DFT results

Calculations on ScInGa$_{2}$O$_{6}$ (Imm2) with HSE06 hybrid DFT yield a mean atomic volume of 11.3 A^3/atom.